HISS gives Ti6C in P-31m (lattice parameters set to Sc6C values) a density of states within about 0.2 eV of the Fermi energy of 0.307 states/eV per atom, an elastic stiffness coefficient c11 of 60.10 GPa, an elastic stiffness coefficient c12 of 2.21 GPa, an elastic stiffness coefficient c13 of -35.85 GPa, an elastic stiffness coefficient c33 of 4.37 GPa and an elastic stiffness coefficient c44 of 22.48 GPa.
r2SCAN+SOC gives ScPtNS in P4/mmm a density of states within about 0.2 eV of the Fermi energy of 0.230 states/eV per atom.
r2SCAN-L gives Si2C3 in Imm2 (at 3 GPa) a density of states within about 0.2 eV of the Fermi energy of 0.143 states/eV per atom.
PBEsol predicts that MnPd2Ga in Fm-3m has a density of states within about 0.2 eV of the Fermi energy of 0.487 states/eV per atom, an average band velocity magnitude at E_F of 6.430 10⁵ m/s, a spin polarisation in the vicinity of the Fermi level of -20.70 % and a maximum spin magnetic moment on a single atom of 3.751 μ_B.
PBEsol gives V6CrGe in Pm-3 (-2.4% [001] uniaxial strain) a density of states within about 0.2 eV of the Fermi energy of 0.842 states/eV per atom, a strain energy E_s of 6.956 meV atom⁻¹ and a uniaxial tensile stress (negative in compression) of -6.968 GPa.
r2SCAN predicts that MnGaGe in P4/nmm (+2% (001) biaxial strain) has a density of states within about 0.2 eV of the Fermi energy of 0.502 states/eV per atom, a spin polarisation in the vicinity of the Fermi level of -10.00 % and a maximum spin magnetic moment on a single atom of 2.939 μ_B. Measurements on unstrained MnGaGe (Cu2Sb type, P4/nmm) find an ordered moment of 1.66 μB (for Mn, M(I) site).
LDA (VWN) predicts that LuCu2Si in Cmcm (+2% (100) biaxial strain) has a density of states within about 0.2 eV of the Fermi energy of 0.399 states/eV per atom.
HSE06 predicts that Ti3Cu2Al4 in C2/m has a density of states within about 0.2 eV of the Fermi energy of 0.378 states/eV per atom.
PBEsol gives FePd6Co in P4/mmm a density of states within about 0.2 eV of the Fermi energy of 1.329 states/eV per atom, a spin polarisation in the vicinity of the Fermi level of -61.83 %, a maximum spin magnetic moment on a single atom of 3.197 μ_B and an orbital magnetic moment μ_L of the most magnetic species of 0.071 μ_B.
revTPSS gives W2CoAg in Pmm2 (at 8 GPa) a density of states within about 0.2 eV of the Fermi energy of 0.791 states/eV per atom and an average band velocity magnitude at E_F of 3.359 10⁵ m/s.
r2SCAN-L predicts that CsCd4Bi3 in P4/mmm (uniaxial [110] strain of +2.4%, laterally clamped) has a density of states within about 0.2 eV of the Fermi energy of 0.135 states/eV per atom.
PBEsol gives YTa4Mn5 in P4/mmm a density of states within about 0.2 eV of the Fermi energy of 0.846 states/eV per atom, a spin polarisation in the vicinity of the Fermi level of -32.72 % and a maximum spin magnetic moment on a single atom of 0.355 μ_B.
r2SCAN-L gives HfTiCSi in Pm a density of states within about 0.2 eV of the Fermi energy of 0.376 states/eV per atom.
r2SCAN gives Sc3Hf2N4 in R-3m (uniaxial [0001] strain of +1%, laterally clamped) a density of states within about 0.2 eV of the Fermi energy of 0.315 states/eV per atom, a strain energy E_s of 1.314 meV atom⁻¹ and a uniaxial tensile stress (negative in compression) of 3.114 GPa.
WC predicts that SnGe3S4 in Pmmm has a density of states within about 0.2 eV of the Fermi energy of 0.028 states/eV per atom.
PBEsol predicts that Fe7Ni in Pmmm (-2.25% biaxial strain in the (001) plane, other dimensions held) has a density of states within about 0.2 eV of the Fermi energy of 1.225 states/eV per atom, a spin polarisation in the vicinity of the Fermi level of -4.23 %, a maximum spin magnetic moment on a single atom of 2.418 μ_B, a strain energy E_s of 17.65 meV atom⁻¹ and a direction-averaged in-plane stress σ_ip (positive for tension) of -11.79 GPa.